Calculated properties

Compound, Space group, Theory, Result
tetragonal Ti₂Fe₂RhIrAl₂, "P4̄m2, No. 115", r2SCAN, field gradient Vzz (Al) 0.138 ×10²¹ V/m²; field gradient's asymmetry (Al) 0.88; quadrupole coupling size (Al) 0.491 MHz; highest NQR line (Al) 0.132 MHz
ZrTaSn, P4/nmm, r2SCAN, field gradient Vzz (Zr) -5.48 ×10²¹ V/m²; field gradient's asymmetry (Zr) 0.00; quadrupole coupling size (Zr) 23.3 MHz; highest NQR line (Zr) 7.00 MHz; field gradient Vzz (Ta) 8.72 ×10²¹ V/m²; field gradient's asymmetry (Ta) 0.00
monoclinic MnP₄O₁₁, "P2₁/c, No. 14", r2SCAN+U, field gradient Vzz (Mn) -1.98 ×10²¹ V/m²; field gradient's asymmetry (Mn) 0.36; quadrupole coupling size (Mn) 15.8 MHz; highest NQR line (Mn) 4.63 MHz
hexagonal NiRhP, "P6̄2m, No. 189", r2SCAN, field gradient Vzz (Ni) -1.92 ×10²¹ V/m²; field gradient's asymmetry (Ni) 0.01; quadrupole coupling size (Ni) 7.52 MHz; highest NQR line (Ni) 3.76 MHz; field gradient Vzz (Rh) -2.85 ×10²¹ V/m²; field gradient's asymmetry (Rh) 0.33
monoclinic Mg₄CuIn, "C2/c, No. 15", r2SCAN, field gradient Vzz (Cu) -3.00 ×10²¹ V/m²; field gradient's asymmetry (Cu) 0.87; quadrupole coupling size (Cu) 16.0 MHz; highest NQR line (Cu) 8.93 MHz; field gradient Vzz (In) 3.86 ×10²¹ V/m²; field gradient's asymmetry (In) 0.40
tetragonal Y₂MnPt₃Ge₄, "P4̄m2, No. 115", r2SCAN, field gradient Vzz (Y) 4.28 ×10²¹ V/m²; field gradient's asymmetry (Y) 0.25; field gradient Vzz (Mn) 1.43 ×10²¹ V/m²; field gradient's asymmetry (Mn) 0.92; quadrupole coupling size (Mn) 11.4 MHz; highest NQR line (Mn) 3.05 MHz
Sc4RhGa2Al, R-3m, r2SCAN, field gradient Vzz (Al) -0.45 ×10²¹ V/m²; field gradient's asymmetry (Al) 0.00; quadrupole coupling size (Al) 1.61 MHz; highest NQR line (Al) 0.483 MHz
orthorhombic CaPdSi, "Pnma, No. 62", r2SCAN, field gradient Vzz (Ca) 1.12 ×10²¹ V/m²; field gradient's asymmetry (Ca) 0.39; quadrupole coupling size (Ca) 1.10 MHz; highest NQR line (Ca) 0.232 MHz; field gradient Vzz (Pd) 6.43 ×10²¹ V/m²; field gradient's asymmetry (Pd) 0.44
monoclinic In₂ZrBr₄Cl₂, "C2/m, No. 12", r2SCAN+rVV10, field gradient Vzz (Cl) 3.10 ×10²¹ V/m²; field gradient's asymmetry (Cl) 0.05; quadrupole coupling size (Cl) 6.13 MHz; highest NQR line (Cl) 3.07 MHz
trigonal K₂PtF₆, "P3̄m1, No. 164", r2SCAN, field gradient Vzz (K) -0.30 ×10²¹ V/m²; field gradient's asymmetry (K) 0.00; quadrupole coupling size (K) 0.430 MHz; highest NQR line (K) 0.215 MHz; field gradient Vzz (F) 21.4 ×10²¹ V/m²; field gradient's asymmetry (F) 0.06
monoclinic AlPS₄, "P2₁/c, No. 14", r2SCAN+rVV10, field gradient Vzz (Al) 1.21 ×10²¹ V/m²; field gradient's asymmetry (Al) 0.51; quadrupole coupling size (Al) 4.29 MHz; highest NQR line (Al) 1.23 MHz; field gradient Vzz (P) 0.52 ×10²¹ V/m²; field gradient's asymmetry (P) 0.62
La2NiRhO6, C2/m, r2SCAN+U, field gradient Vzz (La) 14.0 ×10²¹ V/m²; field gradient's asymmetry (La) 0.93; quadrupole coupling size (La) 69.5 MHz; highest NQR line (La) 13.5 MHz; field gradient Vzz (Ni) 0.23 ×10²¹ V/m²; field gradient's asymmetry (Ni) 0.42
Ba2CaAu3Sn4, P-4m2, r2SCAN, field gradient Vzz (Ba) 7.46 ×10²¹ V/m²; field gradient's asymmetry (Ba) 0.37; quadrupole coupling size (Ba) 42.6 MHz; highest NQR line (Ba) 21.8 MHz; field gradient Vzz (Ca) -1.15 ×10²¹ V/m²; field gradient's asymmetry (Ca) 0.00
Zn2TaMoO6, P21/m, r2SCAN+U, field gradient Vzz (Ta) 40.9 ×10²¹ V/m²; field gradient's asymmetry (Ta) 0.29; quadrupole coupling size (Ta) 3138 MHz; highest NQR line (Ta) 667 MHz; field gradient Vzz (Mo) 4.54 ×10²¹ V/m²; field gradient's asymmetry (Mo) 0.83
AuBe5-type LuCu₅, -, r2SCAN, field gradient Vzz (Lu) 0.00 ×10²¹ V/m²
cubic Fr₂TlGdF₆, "Fm3̄m, No. 225", r2SCAN, field gradient Vzz (Fr) 0.00 ×10²¹ V/m²; field gradient Vzz (Tl) 0.00 ×10²¹ V/m²; field gradient Vzz (Gd) 0.00 ×10²¹ V/m²; field gradient Vzz (F) 0.70 ×10²¹ V/m²; field gradient's asymmetry (F) 0.00
triclinic C₁₃H₁₉ClINO, "P1̄, No. 2", r2SCAN+rVV10, field gradient Vzz (Cl) 35.3 ×10²¹ V/m²; field gradient's asymmetry (Cl) 0.10; quadrupole coupling size (Cl) 69.7 MHz; highest NQR line (Cl) 34.9 MHz
orthorhombic Ta₂FeNi, "Amm2, No. 38", r2SCAN, field gradient Vzz (Fe) 4.93 ×10²¹ V/m²; field gradient's asymmetry (Fe) 0.49; field gradient Vzz (Ni) 4.45 ×10²¹ V/m²; field gradient's asymmetry (Ni) 0.42; quadrupole coupling size (Ni) 17.4 MHz; highest NQR line (Ni) 8.97 MHz
tetragonal CsInPo₂, "I4/mcm, No. 140", r2SCAN+rVV10, field gradient Vzz (Cs) 7.81 ×10²¹ V/m²; field gradient's asymmetry (Cs) 0.00; quadrupole coupling size (Cs) 0.648 MHz; highest NQR line (Cs) 0.139 MHz; field gradient Vzz (In) -2.22 ×10²¹ V/m²; field gradient's asymmetry (In) 0.00
cubic Pd₃Cu₃B, "Fd3̄m, No. 227", r2SCAN, field gradient Vzz (Pd) -2.15 ×10²¹ V/m²; field gradient's asymmetry (Pd) 0.44; quadrupole coupling size (Pd) 34.3 MHz; highest NQR line (Pd) 9.94 MHz; field gradient Vzz (B) 0.12 ×10²¹ V/m²; field gradient's asymmetry (B) 0.00
tetragonal LaMg₆Cu₂, "P4/mmm, No. 123", r2SCAN, field gradient Vzz (La) 6.68 ×10²¹ V/m²; field gradient's asymmetry (La) 0.00; quadrupole coupling size (La) 33.3 MHz; highest NQR line (La) 7.13 MHz; field gradient Vzz (Cu) -1.92 ×10²¹ V/m²; field gradient's asymmetry (Cu) 0.00
tetragonal NiAu₄Zn₂, "I4/mmm, No. 139", r2SCAN, field gradient Vzz (Ni) -0.74 ×10²¹ V/m²; field gradient's asymmetry (Ni) 0.00; quadrupole coupling size (Ni) 2.92 MHz; highest NQR line (Ni) 1.46 MHz; field gradient Vzz (Zn) 4.34 ×10²¹ V/m²; field gradient's asymmetry (Zn) 0.42
rhombohedral Ca₂Ni₁₅Al₂, "R3̄m, No. 166", r2SCAN, field gradient Vzz (Ca) 2.12 ×10²¹ V/m²; field gradient's asymmetry (Ca) 0.00; quadrupole coupling size (Ca) 2.09 MHz; highest NQR line (Ca) 0.448 MHz; field gradient Vzz (Al) 1.35 ×10²¹ V/m²; field gradient's asymmetry (Al) 0.00
hexagonal Ca₂Au₆Si₃, "P6̄2m, No. 189", r2SCAN, field gradient Vzz (Ca) 1.22 ×10²¹ V/m²; field gradient's asymmetry (Ca) 0.00; quadrupole coupling size (Ca) 1.21 MHz; highest NQR line (Ca) 0.259 MHz; field gradient Vzz (Si) 1.03 ×10²¹ V/m²; field gradient's asymmetry (Si) 0.32